Relaxed structures from a DFT study of these cases:
- the Σ13 (431)[-111] symmetric tilt grain boundary in bcc Mo; pulled along its normal at 0 K with the lateral lattice held, 40-site bicrystal 2.7 Å across at its narrowest with boundaries 13 Å apart
- a perfect crystal of bcc Mo; pulled normal to (431) at 0 K with the lateral lattice held and no shear, in its smallest cell

They can include metastable forms, forms that only their symmetry keeps from distorting, and reference structures, such as a clean host or a free molecule. Many lattices were held, and may come from another functional. Learned potentials proposed many of the starting structures, and made any amorphous part.

A periodic cell (40 Mo atoms), relaxed in r2SCAN with the lattice held, which leaves a tensile stress of 0.2 GPa along z:
40
Lattice="2.7325 0 0 0.9108 9.2886 0 0 0 25.2464" pbc="T T T"
Mo 1.449 1.673 0.626
Mo 0.677 4.215 0.906
Mo 2.594 6.849 1.727
Mo 1.569 9.257 2.337
Mo 2.466 2.526 2.956
Mo 1.611 4.986 3.466
Mo 3.41 7.492 4.176
Mo 1.585 0.711 4.788
Mo 0.661 3.218 5.393
Mo 2.515 5.708 5.982
Mo 1.576 8.225 6.656
Mo 2.519 1.427 7.245
Mo 1.595 3.934 7.85
Mo 0.681 6.441 8.462
Mo 2.48 8.947 9.172
Mo 0.714 2.119 9.682
Mo 2.522 4.677 10.3
Mo 1.498 7.085 10.911
Mo 2.504 0.43 11.732
Mo 1.732 2.972 12.012
Mo 2.189 7.619 13.249
Mo 2.961 5.077 13.526
Mo 1.043 2.442 14.351
Mo 2.069 0.034 14.962
Mo 1.172 6.765 15.579
Mo 2.026 4.305 16.089
Mo 0.228 1.798 16.799
Mo 2.052 8.579 17.411
Mo 2.976 6.073 18.016
Mo 1.122 3.582 18.605
Mo 2.061 1.065 19.279
Mo 1.118 7.862 19.868
Mo 2.041 5.356 20.473
Mo 2.955 2.848 21.085
Mo 1.157 0.342 21.795
Mo 2.922 7.17 22.306
Mo 1.113 4.612 22.923
Mo 2.138 2.204 23.533
Mo 1.131 8.858 24.358
Mo 1.903 6.316 24.636

A periodic cell (40 Mo atoms), relaxed in r2SCAN with the lattice held, which leaves a tensile stress of 9.8 GPa along z:
40
Lattice="2.7325 0 0 0.9108 9.2886 0 0 0 26.0038" pbc="T T T"
Mo 1.423 1.661 0.638
Mo 0.662 4.216 0.996
Mo 2.567 6.83 1.795
Mo 1.549 9.255 2.428
Mo 2.46 2.514 3.055
Mo 1.602 4.981 3.595
Mo 3.397 7.486 4.312
Mo 1.579 0.705 4.936
Mo 0.659 3.211 5.56
Mo 2.516 5.704 6.167
Mo 1.576 8.224 6.851
Mo 2.522 1.428 7.457
Mo 1.601 3.934 8.082
Mo 0.694 6.442 8.707
Mo 2.489 8.947 9.422
Mo 0.721 2.126 9.962
Mo 2.543 4.673 10.59
Mo 1.525 7.098 11.223
Mo 2.519 0.423 12.02
Mo 1.758 2.978 12.379
Mo 2.214 7.624 13.64
Mo 2.975 5.068 13.999
Mo 1.07 2.456 14.796
Mo 2.088 0.03 15.43
Mo 1.177 6.772 16.057
Mo 2.035 4.304 16.597
Mo 0.24 1.8 17.313
Mo 2.059 8.58 17.938
Mo 2.979 6.074 18.562
Mo 1.122 3.581 19.169
Mo 2.062 1.062 19.852
Mo 1.116 7.858 20.459
Mo 2.037 5.352 21.084
Mo 2.944 2.844 21.709
Mo 1.149 0.339 22.424
Mo 2.918 7.16 22.964
Mo 1.096 4.613 23.592
Mo 2.113 2.187 24.225
Mo 1.119 8.864 25.02
Mo 1.88 6.308 25.381

A periodic cell (40 Mo atoms), relaxed in r2SCAN with the lattice held, which leaves a tensile stress of 17.6 GPa along z:
40
Lattice="2.7325 0 0 0.9108 9.2886 0 0 0 26.7611" pbc="T T T"
Mo 1.395 1.646 0.647
Mo 0.639 4.212 1.088
Mo 2.543 6.811 1.865
Mo 1.531 9.255 2.52
Mo 2.456 2.506 3.154
Mo 1.595 4.982 3.723
Mo 3.39 7.487 4.45
Mo 1.575 0.707 5.084
Mo 0.66 3.214 5.725
Mo 2.518 5.708 6.348
Mo 1.58 8.232 7.043
Mo 2.527 1.438 7.666
Mo 1.611 3.944 8.307
Mo 0.708 6.453 8.942
Mo 2.502 8.958 9.669
Mo 0.73 2.146 10.237
Mo 2.567 4.685 10.872
Mo 1.555 7.128 11.527
Mo 2.548 0.439 12.303
Mo 1.792 3.005 12.744
Mo 2.248 7.651 14.028
Mo 3.004 5.086 14.468
Mo 1.101 2.486 15.246
Mo 2.113 0.042 15.901
Mo 1.187 6.791 16.535
Mo 2.048 4.315 17.103
Mo 0.254 1.81 17.83
Mo 2.068 8.59 18.465
Mo 2.983 6.083 19.106
Mo 1.125 3.589 19.728
Mo 2.064 1.065 20.424
Mo 1.117 7.859 21.047
Mo 2.032 5.353 21.688
Mo 2.935 2.844 22.322
Mo 1.141 0.338 23.049
Mo 2.913 7.151 23.617
Mo 1.076 4.612 24.252
Mo 2.087 2.168 24.907
Mo 1.095 8.857 25.684
Mo 1.851 6.291 26.125

A periodic cell (40 Mo atoms), relaxed in r2SCAN with the lattice held, which leaves a tensile stress of 23.8 GPa along z:
40
Lattice="2.7325 0 0 0.9108 9.2886 0 0 0 27.5185" pbc="T T T"
Mo 1.366 1.614 0.659
Mo 0.608 4.185 1.178
Mo 2.514 6.782 1.943
Mo 1.513 9.247 2.622
Mo 2.452 2.492 3.257
Mo 1.587 4.977 3.85
Mo 3.381 7.483 4.594
Mo 1.569 0.702 5.236
Mo 0.66 3.21 5.891
Mo 2.518 5.708 6.527
Mo 1.583 8.234 7.237
Mo 2.53 1.443 7.873
Mo 1.621 3.951 8.529
Mo 0.72 6.459 9.171
Mo 2.514 8.965 9.914
Mo 0.739 2.162 10.507
Mo 2.589 4.695 11.143
Mo 1.587 7.16 11.821
Mo 2.582 0.468 12.586
Mo 1.824 3.04 13.106
Mo 2.28 7.684 14.418
Mo 3.037 5.112 14.937
Mo 1.131 2.516 15.702
Mo 2.133 0.051 16.38
Mo 1.194 6.806 17.016
Mo 2.058 4.321 17.609
Mo 0.265 1.815 18.353
Mo 2.076 8.595 18.994
Mo 2.985 6.088 19.65
Mo 1.128 3.59 20.286
Mo 2.062 1.063 20.996
Mo 1.116 7.854 21.632
Mo 2.025 5.347 22.288
Mo 2.926 2.839 22.93
Mo 1.132 0.333 23.674
Mo 2.907 7.136 24.266
Mo 1.057 4.602 24.902
Mo 2.059 2.138 25.58
Mo 1.064 8.83 26.345
Mo 1.822 6.258 26.865

A periodic cell (40 Mo atoms), relaxed in r2SCAN with the lattice held, which leaves a tensile stress of 28.4 GPa along z:
40
Lattice="2.7325 0 0 0.9108 9.2886 0 0 0 28.2759" pbc="T T T"
Mo 1.345 1.58 0.69
Mo 0.578 4.148 1.284
Mo 2.487 6.75 2.044
Mo 1.502 9.235 2.739
Mo 2.449 2.478 3.373
Mo 1.581 4.971 3.987
Mo 3.375 7.476 4.746
Mo 1.565 0.695 5.395
Mo 0.661 3.204 6.063
Mo 2.518 5.705 6.711
Mo 1.59 8.235 7.432
Mo 2.535 1.447 8.08
Mo 1.632 3.956 8.748
Mo 0.733 6.463 9.397
Mo 2.526 8.969 10.156
Mo 0.748 2.173 10.77
Mo 2.606 4.704 11.404
Mo 1.62 7.19 12.098
Mo 2.619 0.503 12.859
Mo 1.853 3.07 13.454
Mo 2.308 7.714 14.827
Mo 3.074 5.146 15.42
Mo 1.165 2.544 16.181
Mo 2.15 0.06 16.876
Mo 1.203 6.817 17.509
Mo 2.071 4.324 18.123
Mo 0.278 1.818 18.883
Mo 2.087 8.6 19.531
Mo 2.991 6.091 20.199
Mo 1.134 3.59 20.848
Mo 2.063 1.06 21.569
Mo 1.117 7.848 22.217
Mo 2.021 5.338 22.885
Mo 2.919 2.831 23.533
Mo 1.126 0.325 24.293
Mo 2.905 7.121 24.907
Mo 1.047 4.59 25.541
Mo 2.032 2.105 26.235
Mo 1.033 8.792 26.997
Mo 1.8 6.224 27.591

A periodic cell (40 Mo atoms), relaxed in r2SCAN with the lattice held, which leaves a tensile stress of 29.8 GPa along z:
40
Lattice="2.7325 0 0 0.9108 9.2886 0 0 0 28.6546" pbc="T T T"
Mo 1.338 1.574 0.729
Mo 0.565 4.13 1.354
Mo 2.473 6.738 2.119
Mo 1.502 9.234 2.805
Mo 2.449 2.474 3.441
Mo 1.578 4.97 4.064
Mo 3.369 7.475 4.828
Mo 1.564 0.692 5.477
Mo 0.661 3.202 6.151
Mo 2.518 5.706 6.802
Mo 1.593 8.235 7.528
Mo 2.538 1.451 8.179
Mo 1.636 3.961 8.853
Mo 0.742 6.466 9.502
Mo 2.533 8.971 10.265
Mo 0.751 2.178 10.89
Mo 2.609 4.706 11.526
Mo 1.638 7.202 12.208
Mo 2.635 0.522 12.974
Mo 1.862 3.075 13.602
Mo 2.317 7.718 15.059
Mo 3.091 5.165 15.686
Mo 1.184 2.556 16.454
Mo 2.154 0.06 17.136
Mo 1.206 6.82 17.771
Mo 2.077 4.324 18.397
Mo 0.287 1.819 19.16
Mo 2.092 8.602 19.809
Mo 2.994 6.092 20.483
Mo 1.138 3.588 21.134
Mo 2.063 1.058 21.86
Mo 1.117 7.843 22.51
Mo 2.019 5.333 23.185
Mo 2.914 2.828 23.834
Mo 1.123 0.322 24.597
Mo 2.905 7.115 25.223
Mo 1.046 4.586 25.857
Mo 2.017 2.091 26.54
Mo 1.02 8.772 27.309
Mo 1.794 6.216 27.936

A periodic cell (40 Mo atoms), relaxed in PBEsol with the lattice held, which leaves a tensile stress of 0.4 GPa along z:
40
Lattice="2.7123 0 0 0.9041 9.22 0 0 0 25.0598" pbc="T T T"
Mo 1.446 1.649 0.612
Mo 0.674 4.178 0.878
Mo 2.588 6.797 1.701
Mo 1.554 9.183 2.314
Mo 2.453 2.503 2.922
Mo 1.604 4.946 3.426
Mo 3.39 7.432 4.136
Mo 1.576 0.701 4.746
Mo 0.662 3.189 5.342
Mo 2.5 5.661 5.928
Mo 1.57 8.16 6.6
Mo 2.503 1.411 7.186
Mo 1.59 3.9 7.782
Mo 0.68 6.389 8.392
Mo 2.465 8.875 9.101
Mo 0.712 2.099 9.605
Mo 2.515 4.638 10.214
Mo 1.483 7.025 10.827
Mo 2.492 0.422 11.647
Mo 1.72 2.952 11.916
Mo 2.175 7.568 13.143
Mo 2.946 5.038 13.405
Mo 1.032 2.42 14.233
Mo 2.066 0.032 14.846
Mo 1.166 6.712 15.451
Mo 2.014 4.269 15.956
Mo 0.229 1.783 16.667
Mo 2.043 8.513 17.277
Mo 2.956 6.025 17.872
Mo 1.119 3.553 18.458
Mo 2.049 1.053 19.13
Mo 1.115 7.802 19.716
Mo 2.028 5.314 20.311
Mo 2.938 2.824 20.922
Mo 1.153 0.337 21.633
Mo 2.905 7.114 22.137
Mo 1.101 4.574 22.743
Mo 2.135 2.187 23.356
Mo 1.124 8.787 24.183
Mo 1.897 6.258 24.446

A periodic cell (40 Mo atoms), relaxed in PBEsol with the lattice held, which leaves a tensile stress of 10.3 GPa along z:
40
Lattice="2.7123 0 0 0.9041 9.22 0 0 0 25.8116" pbc="T T T"
Mo 1.417 1.646 0.628
Mo 0.657 4.191 0.971
Mo 2.554 6.785 1.765
Mo 1.53 9.189 2.403
Mo 2.441 2.498 3.021
Mo 1.589 4.949 3.555
Mo 3.371 7.433 4.268
Mo 1.563 0.703 4.893
Mo 0.652 3.191 5.51
Mo 2.493 5.664 6.114
Mo 1.562 8.166 6.793
Mo 2.499 1.419 7.397
Mo 1.589 3.907 8.013
Mo 0.684 6.398 8.638
Mo 2.466 8.881 9.352
Mo 0.71 2.111 9.887
Mo 2.525 4.641 10.502
Mo 1.501 7.046 11.14
Mo 2.494 0.419 11.938
Mo 1.734 2.964 12.279
Mo 2.186 7.572 13.533
Mo 2.945 5.027 13.875
Mo 1.048 2.433 14.671
Mo 2.072 0.028 15.309
Mo 1.161 6.719 15.926
Mo 2.013 4.268 16.46
Mo 0.231 1.784 17.174
Mo 2.039 8.514 17.799
Mo 2.949 6.026 18.415
Mo 1.109 3.552 19.019
Mo 2.04 1.051 19.699
Mo 1.103 7.797 20.303
Mo 2.013 5.309 20.919
Mo 2.917 2.819 21.543
Mo 1.136 0.335 22.258
Mo 2.891 7.105 22.793
Mo 1.076 4.575 23.408
Mo 2.101 2.17 24.045
Mo 1.107 8.797 24.845
Mo 1.867 6.252 25.185

A periodic cell (40 Mo atoms), relaxed in PBEsol with the lattice held, which leaves a tensile stress of 18.3 GPa along z:
40
Lattice="2.7123 0 0 0.9041 9.22 0 0 0 26.5634" pbc="T T T"
Mo 1.388 1.62 0.642
Mo 0.633 4.179 1.062
Mo 2.527 6.756 1.836
Mo 1.51 9.179 2.5
Mo 2.434 2.48 3.12
Mo 1.578 4.939 3.683
Mo 3.36 7.422 4.408
Mo 1.554 0.693 5.043
Mo 0.649 3.181 5.676
Mo 2.491 5.657 6.297
Mo 1.561 8.161 6.989
Mo 2.5 1.417 7.609
Mo 1.594 3.905 8.242
Mo 0.692 6.396 8.878
Mo 2.473 8.878 9.603
Mo 0.714 2.118 10.165
Mo 2.542 4.639 10.785
Mo 1.526 7.062 11.451
Mo 2.515 0.42 12.224
Mo 1.76 2.979 12.643
Mo 2.212 7.591 13.924
Mo 2.967 5.032 14.341
Mo 1.074 2.454 15.117
Mo 2.09 0.032 15.782
Mo 1.166 6.73 16.402
Mo 2.021 4.271 16.964
Mo 0.24 1.788 17.689
Mo 2.046 8.517 18.324
Mo 2.951 6.029 18.957
Mo 1.109 3.553 19.579
Mo 2.039 1.049 20.27
Mo 1.101 7.793 20.89
Mo 2.006 5.305 21.524
Mo 2.908 2.813 22.159
Mo 1.126 0.33 22.884
Mo 2.886 7.091 23.446
Mo 1.058 4.57 24.067
Mo 2.074 2.147 24.73
Mo 1.085 8.79 25.504
Mo 1.84 6.231 25.925

A periodic cell (40 Mo atoms), relaxed in PBEsol with the lattice held, which leaves a tensile stress of 24.6 GPa along z:
40
Lattice="2.7123 0 0 0.9041 9.22 0 0 0 27.3152" pbc="T T T"
Mo 1.362 1.587 0.654
Mo 0.606 4.158 1.153
Mo 2.5 6.727 1.91
Mo 1.495 9.169 2.6
Mo 2.429 2.463 3.221
Mo 1.57 4.931 3.808
Mo 3.351 7.415 4.548
Mo 1.547 0.686 5.192
Mo 0.646 3.175 5.839
Mo 2.489 5.653 6.476
Mo 1.562 8.161 7.179
Mo 2.5 1.419 7.816
Mo 1.599 3.908 8.464
Mo 0.699 6.398 9.107
Mo 2.481 8.882 9.847
Mo 0.717 2.13 10.434
Mo 2.556 4.644 11.055
Mo 1.55 7.086 11.745
Mo 2.541 0.436 12.503
Mo 1.784 3.006 13.001
Mo 2.235 7.615 14.313
Mo 2.993 5.044 14.81
Mo 1.098 2.475 15.567
Mo 2.104 0.033 16.257
Mo 1.169 6.738 16.879
Mo 2.029 4.271 17.466
Mo 0.247 1.787 18.206
Mo 2.051 8.516 18.849
Mo 2.952 6.027 19.497
Mo 1.11 3.549 20.133
Mo 2.036 1.041 20.837
Mo 1.099 7.783 21.473
Mo 1.999 5.294 22.121
Mo 2.899 2.804 22.764
Mo 1.118 0.32 23.505
Mo 2.881 7.073 24.092
Mo 1.043 4.558 24.713
Mo 2.048 2.116 25.403
Mo 1.058 8.767 26.161
Mo 1.815 6.197 26.658

A periodic cell (40 Mo atoms), relaxed in PBEsol with the lattice held, which leaves a tensile stress of 29.3 GPa along z:
40
Lattice="2.7123 0 0 0.9041 9.22 0 0 0 28.067" pbc="T T T"
Mo 1.345 1.557 0.68
Mo 0.579 4.132 1.252
Mo 2.477 6.699 2.002
Mo 1.487 9.162 2.713
Mo 2.428 2.453 3.331
Mo 1.565 4.928 3.94
Mo 3.346 7.411 4.696
Mo 1.543 0.681 5.345
Mo 0.647 3.171 6.006
Mo 2.489 5.652 6.657
Mo 1.567 8.163 7.369
Mo 2.504 1.424 8.02
Mo 1.609 3.913 8.681
Mo 0.709 6.404 9.33
Mo 2.491 8.887 10.086
Mo 0.724 2.142 10.695
Mo 2.569 4.652 11.313
Mo 1.579 7.116 12.024
Mo 2.573 0.462 12.773
Mo 1.807 3.037 13.346
Mo 2.258 7.646 14.714
Mo 3.025 5.072 15.287
Mo 1.127 2.505 16.036
Mo 2.116 0.042 16.746
Mo 1.176 6.751 17.365
Mo 2.039 4.276 17.974
Mo 0.258 1.793 18.73
Mo 2.061 8.523 19.378
Mo 2.957 6.033 20.04
Mo 1.115 3.552 20.691
Mo 2.037 1.042 21.403
Mo 1.1 7.78 22.054
Mo 1.995 5.291 22.715
Mo 2.894 2.801 23.364
Mo 1.112 0.318 24.12
Mo 2.88 7.063 24.729
Mo 1.035 4.552 25.347
Mo 2.025 2.089 26.059
Mo 1.031 8.743 26.807
Mo 1.797 6.167 27.379

A periodic cell (40 Mo atoms), relaxed in PBEsol with the lattice held, which leaves a tensile stress of 30.9 GPa along z:
40
Lattice="2.7123 0 0 0.9041 9.22 0 0 0 28.4429" pbc="T T T"
Mo 1.34 1.549 0.714
Mo 0.567 4.119 1.321
Mo 2.464 6.686 2.074
Mo 1.486 9.16 2.782
Mo 2.427 2.449 3.4
Mo 1.562 4.926 4.019
Mo 3.342 7.409 4.782
Mo 1.54 0.679 5.431
Mo 0.647 3.168 6.099
Mo 2.487 5.652 6.754
Mo 1.569 8.163 7.47
Mo 2.505 1.426 8.125
Mo 1.612 3.916 8.793
Mo 0.714 6.406 9.442
Mo 2.495 8.889 10.204
Mo 0.725 2.147 10.824
Mo 2.57 4.655 11.443
Mo 1.592 7.131 12.151
Mo 2.586 0.476 12.9
Mo 1.811 3.048 13.509
Mo 2.265 7.661 14.937
Mo 3.038 5.092 15.546
Mo 1.141 2.527 16.298
Mo 2.119 0.051 17.006
Mo 1.177 6.762 17.624
Mo 2.043 4.284 18.245
Mo 0.262 1.801 19.007
Mo 2.064 8.532 19.655
Mo 2.958 6.042 20.324
Mo 1.117 3.559 20.979
Mo 2.035 1.047 21.695
Mo 1.099 7.783 22.349
Mo 1.992 5.294 23.018
Mo 2.89 2.804 23.667
Mo 1.11 0.321 24.43
Mo 2.88 7.063 25.049
Mo 1.034 4.554 25.667
Mo 2.011 2.079 26.375
Mo 1.019 8.733 27.127
Mo 1.793 6.161 27.735

A periodic cell (40 Mo atoms), relaxed in PBEsol with the lattice held, which leaves a tensile stress of 31.3 GPa along z:
40
Lattice="2.7123 0 0 0.9041 9.22 0 0 0 28.6308" pbc="T T T"
Mo 1.34 1.554 0.741
Mo 0.561 4.116 1.369
Mo 2.454 6.682 2.128
Mo 1.486 9.164 2.819
Mo 2.427 2.451 3.44
Mo 1.559 4.929 4.068
Mo 3.338 7.412 4.829
Mo 1.538 0.681 5.476
Mo 0.645 3.171 6.149
Mo 2.486 5.656 6.804
Mo 1.57 8.167 7.521
Mo 2.506 1.432 8.176
Mo 1.612 3.922 8.848
Mo 0.717 6.411 9.496
Mo 2.496 8.894 10.257
Mo 0.725 2.153 10.883
Mo 2.569 4.659 11.505
Mo 1.6 7.14 12.199
Mo 2.59 0.484 12.957
Mo 1.812 3.052 13.577
Mo 2.266 7.668 15.054
Mo 3.043 5.101 15.677
Mo 1.15 2.537 16.436
Mo 2.118 0.056 17.13
Mo 1.179 6.769 17.751
Mo 2.046 4.291 18.378
Mo 0.266 1.807 19.139
Mo 2.066 8.539 19.786
Mo 2.959 6.049 20.459
Mo 1.119 3.564 21.114
Mo 2.035 1.053 21.831
Mo 1.099 7.788 22.485
Mo 1.992 5.298 23.158
Mo 2.887 2.809 23.806
Mo 1.108 0.326 24.567
Mo 2.879 7.067 25.192
Mo 1.037 4.561 25.815
Mo 2.004 2.08 26.51
Mo 1.015 8.736 27.265
Mo 1.794 6.172 27.885

A periodic cell (40 Mo atoms), relaxed in RPBE with the lattice held, which leaves a compressive stress of 0.0 GPa along z:
40
Lattice="2.7516 0 0 0.9172 9.3535 0 0 0 25.4228" pbc="T T T"
Mo 1.46 1.675 0.626
Mo 0.685 4.24 0.905
Mo 2.618 6.892 1.735
Mo 1.576 9.316 2.353
Mo 2.484 2.539 2.971
Mo 1.625 5.016 3.482
Mo 3.434 7.539 4.203
Mo 1.595 0.711 4.817
Mo 0.667 3.235 5.425
Mo 2.533 5.742 6.018
Mo 1.587 8.279 6.698
Mo 2.537 1.432 7.291
Mo 1.608 3.956 7.899
Mo 0.686 6.481 8.513
Mo 2.495 9.005 9.234
Mo 0.719 2.128 9.745
Mo 2.545 4.705 10.363
Mo 1.503 7.128 10.981
Mo 2.518 0.426 11.811
Mo 1.743 2.992 12.09
Mo 2.203 7.669 13.337
Mo 2.978 5.103 13.617
Mo 1.045 2.45 14.446
Mo 2.088 0.027 15.065
Mo 1.178 6.804 15.683
Mo 2.038 4.327 16.194
Mo 0.229 1.804 16.914
Mo 2.068 8.632 17.528
Mo 2.996 6.108 18.137
Mo 1.129 3.601 18.729
Mo 2.076 1.065 19.41
Mo 1.126 7.911 20.002
Mo 2.054 5.387 20.611
Mo 2.976 2.862 21.225
Mo 1.168 0.339 21.945
Mo 2.944 7.215 22.456
Mo 1.118 4.639 23.075
Mo 2.16 2.215 23.692
Mo 1.144 8.917 24.522
Mo 1.919 6.352 24.802

A periodic cell (40 Mo atoms), relaxed in RPBE with the lattice held, which leaves a tensile stress of 8.9 GPa along z:
40
Lattice="2.7516 0 0 0.9172 9.3535 0 0 0 26.1855" pbc="T T T"
Mo 1.436 1.668 0.639
Mo 0.67 4.247 0.994
Mo 2.589 6.879 1.801
Mo 1.556 9.32 2.444
Mo 2.477 2.532 3.07
Mo 1.615 5.017 3.61
Mo 3.42 7.538 4.338
Mo 1.586 0.711 4.966
Mo 0.662 3.234 5.594
Mo 2.532 5.743 6.204
Mo 1.584 8.282 6.894
Mo 2.537 1.438 7.505
Mo 1.612 3.961 8.133
Mo 0.696 6.487 8.76
Mo 2.501 9.008 9.488
Mo 0.722 2.139 10.028
Mo 2.56 4.706 10.654
Mo 1.527 7.147 11.297
Mo 2.529 0.424 12.104
Mo 1.764 3.003 12.458
Mo 2.222 7.677 13.732
Mo 2.987 5.098 14.089
Mo 1.068 2.467 14.892
Mo 2.102 0.026 15.535
Mo 1.18 6.814 16.163
Mo 2.043 4.329 16.703
Mo 0.237 1.808 17.43
Mo 2.071 8.636 18.058
Mo 2.996 6.113 18.686
Mo 1.126 3.604 19.296
Mo 2.074 1.065 19.986
Mo 1.121 7.91 20.597
Mo 2.046 5.387 21.225
Mo 2.963 2.861 21.853
Mo 1.157 0.34 22.58
Mo 2.937 7.209 23.12
Mo 1.099 4.642 23.747
Mo 2.132 2.202 24.39
Mo 1.13 8.925 25.194
Mo 1.895 6.346 25.551

A periodic cell (40 Mo atoms), relaxed in RPBE with the lattice held, which leaves a tensile stress of 16.0 GPa along z:
40
Lattice="2.7516 0 0 0.9172 9.3535 0 0 0 26.9482" pbc="T T T"
Mo 1.414 1.646 0.649
Mo 0.651 4.236 1.083
Mo 2.567 6.852 1.869
Mo 1.542 9.312 2.535
Mo 2.477 2.516 3.168
Mo 1.611 5.009 3.736
Mo 3.415 7.53 4.475
Mo 1.585 0.703 5.113
Mo 0.665 3.227 5.758
Mo 2.536 5.738 6.385
Mo 1.59 8.281 7.087
Mo 2.544 1.438 7.714
Mo 1.624 3.962 8.359
Mo 0.711 6.489 8.998
Mo 2.515 9.01 9.737
Mo 0.732 2.149 10.304
Mo 2.583 4.707 10.937
Mo 1.558 7.166 11.604
Mo 2.557 0.43 12.388
Mo 1.795 3.02 12.823
Mo 2.252 7.697 14.124
Mo 3.015 5.107 14.558
Mo 1.098 2.491 15.342
Mo 2.124 0.031 16.009
Mo 1.189 6.827 16.642
Mo 2.055 4.334 17.21
Mo 0.251 1.813 17.949
Mo 2.082 8.64 18.587
Mo 3.001 6.117 19.232
Mo 1.13 3.606 19.859
Mo 2.077 1.063 20.561
Mo 1.123 7.906 21.188
Mo 2.043 5.382 21.833
Mo 2.956 2.855 22.472
Mo 1.151 0.335 23.21
Mo 2.935 7.195 23.778
Mo 1.083 4.637 24.411
Mo 2.109 2.178 25.079
Mo 1.11 8.914 25.861
Mo 1.872 6.324 26.297

A periodic cell (40 Mo atoms), relaxed in RPBE with the lattice held, which leaves a tensile stress of 21.6 GPa along z:
40
Lattice="2.7516 0 0 0.9172 9.3535 0 0 0 27.7109" pbc="T T T"
Mo 1.384 1.62 0.667
Mo 0.62 4.218 1.18
Mo 2.539 6.83 1.95
Mo 1.525 9.309 2.64
Mo 2.47 2.507 3.275
Mo 1.6 5.008 3.867
Mo 3.404 7.53 4.622
Mo 1.576 0.702 5.267
Mo 0.661 3.226 5.929
Mo 2.532 5.74 6.57
Mo 1.589 8.287 7.285
Mo 2.542 1.446 7.926
Mo 1.628 3.971 8.587
Mo 0.716 6.497 9.232
Mo 2.521 9.018 9.988
Mo 0.733 2.167 10.58
Mo 2.597 4.719 11.214
Mo 1.582 7.198 11.905
Mo 2.583 0.457 12.677
Mo 1.818 3.054 13.188
Mo 2.277 7.729 14.522
Mo 3.041 5.132 15.035
Mo 1.123 2.52 15.804
Mo 2.137 0.041 16.497
Mo 1.191 6.843 17.131
Mo 2.061 4.34 17.721
Mo 0.257 1.819 18.478
Mo 2.085 8.647 19.123
Mo 3.001 6.122 19.783
Mo 1.129 3.608 20.425
Mo 2.072 1.062 21.141
Mo 1.118 7.902 21.782
Mo 2.033 5.377 22.442
Mo 2.943 2.852 23.087
Mo 1.141 0.329 23.844
Mo 2.928 7.182 24.435
Mo 1.065 4.63 25.069
Mo 2.079 2.15 25.759
Mo 1.078 8.892 26.531
Mo 1.843 6.296 27.044

A periodic cell (40 Mo atoms), relaxed in RPBE with the lattice held, which leaves a tensile stress of 25.7 GPa along z:
40
Lattice="2.7516 0 0 0.9172 9.3535 0 0 0 28.4736" pbc="T T T"
Mo 1.362 1.594 0.698
Mo 0.586 4.188 1.287
Mo 2.507 6.801 2.054
Mo 1.511 9.304 2.759
Mo 2.464 2.498 3.389
Mo 1.589 5.008 4.004
Mo 3.392 7.528 4.775
Mo 1.565 0.698 5.425
Mo 0.656 3.224 6.1
Mo 2.525 5.742 6.754
Mo 1.588 8.29 7.479
Mo 2.541 1.454 8.133
Mo 1.631 3.98 8.806
Mo 0.721 6.505 9.457
Mo 2.525 9.024 10.229
Mo 0.733 2.18 10.843
Mo 2.603 4.728 11.474
Mo 1.607 7.23 12.18
Mo 2.611 0.49 12.946
Mo 1.835 3.085 13.534
Mo 2.294 7.761 14.935
Mo 3.07 5.166 15.524
Mo 1.148 2.552 16.288
Mo 2.144 0.051 16.995
Mo 1.192 6.856 17.626
Mo 2.067 4.346 18.24
Mo 0.264 1.826 19.011
Mo 2.09 8.656 19.662
Mo 3 6.13 20.335
Mo 1.13 3.612 20.99
Mo 2.067 1.064 21.714
Mo 1.115 7.9 22.37
Mo 2.025 5.374 23.043
Mo 2.934 2.85 23.694
Mo 1.131 0.33 24.464
Mo 2.923 7.174 25.078
Mo 1.054 4.627 25.71
Mo 2.05 2.126 26.417
Mo 1.046 8.865 27.18
Mo 1.821 6.271 27.768

A periodic cell (40 Mo atoms), relaxed in RPBE with the lattice held, which leaves a tensile stress of 26.7 GPa along z:
40
Lattice="2.7516 0 0 0.9172 9.3535 0 0 0 28.8549" pbc="T T T"
Mo 1.362 1.595 0.749
Mo 0.58 4.179 1.37
Mo 2.496 6.795 2.141
Mo 1.516 9.309 2.829
Mo 2.468 2.498 3.465
Mo 1.59 5.01 4.091
Mo 3.39 7.53 4.863
Mo 1.567 0.699 5.513
Mo 0.659 3.225 6.194
Mo 2.528 5.745 6.85
Mo 1.595 8.294 7.579
Mo 2.547 1.46 8.235
Mo 1.639 3.987 8.915
Mo 0.733 6.509 9.565
Mo 2.533 9.028 10.337
Mo 0.737 2.187 10.965
Mo 2.607 4.73 11.599
Mo 1.628 7.245 12.283
Mo 2.627 0.507 13.059
Mo 1.844 3.091 13.684
Mo 2.3 7.76 15.18
Mo 3.082 5.176 15.798
Mo 1.167 2.559 16.568
Mo 2.146 0.047 17.258
Mo 1.195 6.856 17.894
Mo 2.074 4.344 18.518
Mo 0.273 1.825 19.291
Mo 2.096 8.656 19.942
Mo 3.004 6.129 20.622
Mo 1.136 3.609 21.278
Mo 2.068 1.061 22.007
Mo 1.116 7.895 22.663
Mo 2.024 5.368 23.343
Mo 2.931 2.845 23.993
Mo 1.13 0.326 24.766
Mo 2.926 7.168 25.392
Mo 1.057 4.624 26.025
Mo 2.036 2.11 26.715
Mo 1.038 8.845 27.487
Mo 1.819 6.265 28.11

A periodic cell (1 Mo atom), relaxed in r2SCAN with the lattice held, which leaves a tensile stress of 0.1 GPa along z:
1
Lattice="0.9108 0.7145 2.4751 2.7325 0 0 -0.9108 2.5008 0.6188" pbc="T T T"
Mo 0 0 0

A periodic cell (1 Mo atom), relaxed in r2SCAN with the lattice held, which leaves a tensile stress of 11.7 GPa along z:
1
Lattice="0.9108 0.7145 2.5494 2.7325 0 0 -0.9108 2.5008 0.6373" pbc="T T T"
Mo 0 0 0

A periodic cell (1 Mo atom), relaxed in r2SCAN with the lattice held, which leaves a tensile stress of 21.1 GPa along z:
1
Lattice="0.9108 0.7145 2.6236 2.7325 0 0 -0.9108 2.5008 0.6559" pbc="T T T"
Mo 0 0 0

A periodic cell (1 Mo atom), relaxed in r2SCAN with the lattice held, which leaves a tensile stress of 28.5 GPa along z:
1
Lattice="0.9108 0.7145 2.6979 2.7325 0 0 -0.9108 2.5008 0.6745" pbc="T T T"
Mo 0 0 0

A periodic cell (1 Mo atom), relaxed in r2SCAN with the lattice held, which leaves a tensile stress of 34.0 GPa along z:
1
Lattice="0.9108 0.7145 2.7721 2.7325 0 0 -0.9108 2.5008 0.693" pbc="T T T"
Mo 0 0 0
